First-principles data

tetragonal Mg₂TiIn₄ in I4/mmm, #139 was studied in r²SCAN, where its absorption of a small sphere in water (400 to 700 nm) equals 10 μm²/μm³ and its absorption of a small sphere in water (700 to 1350 nm) equals 3.6 μm²/μm³. Within r²SCAN, tetragonal AuSn₅P₄ in I4/mmm, #139 is found to have an absorption of a small sphere in water (400 to 700 nm) of 9.0 μm²/μm³ and an absorption of a small sphere in water (700 to 1350 nm) of 3.0 μm²/μm³. tetragonal VSiAs in P4/nmm, #129 was studied in r²SCAN, where its absorption of a small sphere in water (400 to 700 nm) equals 6.4 μm²/μm³ and its absorption of a small sphere in water (700 to 1350 nm) equals 2.6 μm²/μm³. Within r²SCAN, orthorhombic YRu₂Al₁₀ in Cmcm, #63 is found to have an absorption of a small sphere in water (400 to 700 nm) of 9.8 μm²/μm³ and an absorption of a small sphere in water (700 to 1350 nm) of 3.4 μm²/μm³. Within r2SCAN+rVV10, Cs3YTh2S6 in C2/m is found to have an absorption of a small sphere in water (400 to 700 nm) of 5.9 μm²/μm³ and an absorption of a small sphere in water (700 to 1350 nm) of 16 μm²/μm³. Y3RuPd2 in P4/mmm was studied in r²SCAN, where its absorption of a small sphere in water (400 to 700 nm) equals 25 μm²/μm³ and its absorption of a small sphere in water (700 to 1350 nm) equals 5.4 μm²/μm³. Within r2SCAN+rVV10, orthorhombic K₃AgTe₄ in Immm, #71 is found to have an absorption of a small sphere in water (400 to 700 nm) of 26 μm²/μm³ and an absorption of a small sphere in water (700 to 1350 nm) of 1.2 μm²/μm³. Within r²SCAN, orthorhombic PdPt₂B in Cmcm, #63 is found to have an absorption of a small sphere in water (400 to 700 nm) of 16 μm²/μm³ and an absorption of a small sphere in water (700 to 1350 nm) of 4.4 μm²/μm³.